First-principles data

PBEsol predicts that ordered Ge1.5Si1.5N4 (Pm) (uniaxially strained by -0.5% along [001]) has an electron effective mass m* of 0.37 m0. PBEsol predicts that Mg5 O6 Zn1 (P31m) (shear strain of +1.5% between the [11-20] and [0001] directions) has an electron effective mass m* of 0.31 m0. PBE gives ordered In0.5Sc0.5N (P3m1) (ε_biax = +1% in the (0001) plane) an electron effective mass m* of 0.20 m0. PBEsol predicts that Al1 B2 Ga1 N4 (Cm) (biaxially strained by -3% in the (100) plane, cell otherwise fixed) (remark: doubtful) has an electron effective mass m* of 0.59 m0. PBEsol predicts that Al3 As1 Ga3 P5 (P3m1) (ε_biax = -0.5% in the (0001) plane) has an electron effective mass m* of 0.31 m0. r²SCAN predicts that ScNbO4 (P-4m2) (remark: doubtful) has an electron effective mass m* of 0.68 m0. RPBE predicts that a two-dimensional crystal of Cd3 Cl5 I1 has an electron effective mass m* of 0.55 m0. LDA predicts that α-Bi2SeO5 (Aem2) has an electron effective mass m* of 0.58 m0. PBE predicts that Ge1 O8 Si1 Sn2 (Pm) (ε_biax = +1.5% in the (001) plane) has an electron effective mass m* of 0.20 m0. PBE predicts that zinc-blende cadmium telluride has an electron effective mass m* of 0.06 m0. As measured, it has an electron mass of 0.11 m_e (zincblende, 300 K). GLLB-SC gives As2 Ga3 P1 (Cm) (uniaxially strained by +2.4% along [001]) an electron effective mass m* of 0.06 m0. PBEsol predicts that Be4 Cd1 S3 Se2 (R3m) has an electron effective mass m* of 0.45 m0. PBEsol gives Al3 N8 V3 (Pm) (remark: doubtful) an electron effective mass m* of 1.57 m0. optB88-vdW predicts that AlB3N3P (Imm2) has an electron effective mass m* of 0.56 m0. PBE gives CsSrBr3 (Pnma) an electron effective mass m* of 0.34 m0. PBEsol predicts that F3 In1 Mn1 (R3m) has an electron effective mass m* of 0.42 m0. PBEsol+D3(BJ) gives Hg1 Se2 Te2 Zn3 (Pmm2) (uniaxially strained by +0.5% along [100]) an electron effective mass m* of 0.04 m0. PBE gives Al1 In1 N3 Sc1 (Imm2) (remark: doubtful) an electron effective mass m* of 0.22 m0. revPBE gives ordered ZnS0.5Te0.5 (P3m1) an electron effective mass m* of 0.15 m0. SCAN gives LaYScAlO6 (R3) (+2.4% biaxial strain in the (10-10) plane) (remark: doubtful) an electron effective mass m* of 3.55 m0. GLLB-SC gives ordered In0.25Al0.75P (Pm) (P = 1 GPa) an electron effective mass m* of 0.33 m0. PBEsol predicts that GaAlO3 (Cm) (at 1.5 GPa) has an electron effective mass m* of 0.32 m0. AM05 gives Na3ScF6 (sodium hexafluoroscandate) (Fm-3m) an electron effective mass m* of 0.60 m0. PBE gives Cd1 O6 Zn5 (Cm) (ε_biax = +1.6% in the (100) plane) an electron effective mass m* of 0.09 m0.